compound & system & functional & remark & result \\
\hline
bare amorphous InGaZnO4 & C atom (in C6H16NSi; bonded to 3 H and C; one of 4 alike) of reacted SiH3(NiPr2) (split into C6H16NSi (on Ga and O) and H (on Zn)), coverage 0.86 per nm² & r2SCAN+rVV10 & one small patch, and a learned potential made the glass; other products may be lower & bond length C-H 1.09 Å; bond length C-C 1.52 Å; height above the adsorbate-free surface's top heavy atom 1.5 Å \\
hydroxylated anatase TiO2(001), with 4.7 terminal OH per nm² & C atom (in C4H12N, which has no bond to the surface; bonded to 2 H and 2 C; one of 2 alike) of reacted BuNH2 (turned into C4H12N (with H from the slab, with no bond to the surface)), coverage 0.78 per nm² & r2SCAN+rVV10 & the real surface's full reconstruction is left out; other products may be lower & bond length C-H 1.10 Å; shortest bond length C-C 1.52 Å; longest bond length C-C 1.53 Å; height above the adsorbate-free surface's top heavy atom 2.2 Å \\
clean Ru(0001) & C atom (bonded to 2 H, C and S) of intact adsorbed HexSH, coverage 0.99 per nm² & r2SCAN+rVV10 & at best metastable, as a reacted form is lower & bond length C-H 1.09 Å; bond length C-C 1.52 Å; bond length C-S 1.85 Å; height above the adsorbate-free surface's top heavy atom 3.3 Å \\
alpha-quartz SiO₂ & C–H defect pair (C_O–Hᵢ), charge +1, C1 symmetry & PBEsol at r2SCAN's lattice & - & bond length C-H (at the defect) 1.108 Å \\
gaseous trimethyl(methylcyclopentadienyl)platinum (Pt(MeCp)Me3) & C atom (bonded to 3 H and C), isolated molecule & r2SCAN+rVV10 & - & bond length C-H 1.09 Å; bond length C-C 1.49 Å \\
clean (010)-oriented NiSi surface (Pnma convention, b shorter than a and c) & C atom (in C2H5; bonded to 2 H and C, and to Si of the surface) of reacted AlEt3 (split into C4H10Al (on Ni) and C2H5 (on Si)), coverage 0.89 per nm² & r2SCAN+rVV10 & the thin slab distorts; the surface is metastable, as it has a lower form; other products may be lower & bond length C-H 1.10 Å; bond length C-C 1.52 Å; bond length C-Si (to the surface) 1.91 Å; height above the adsorbate-free surface's top heavy atom 1.9 Å \\
bare CoSi2(111), ending in a Si-Co-Si trilayer & C atom (bonded to 3 H and C; one of 2 alike) of intact adsorbed SiH3(NEt2), coverage 0.91 per nm² & r2SCAN+rVV10 & at best metastable, as a reacted form is lower & bond length C-H 1.09 Å; bond length C-C 1.51 Å; height above the adsorbate-free surface's top heavy atom 3.1 Å \\
bare α-Al2O3(0001) & C atom (bonded to 3 H and Si; C-Si 1.85 Å; one of 2 alike) of intact adsorbed SiMe3(OMe), coverage 0.73 per nm² & r2SCAN+rVV10 & at best metastable, as a reacted form is lower & bond length C-H 1.09 Å; height above the adsorbate-free surface's top heavy atom 3.0 Å \\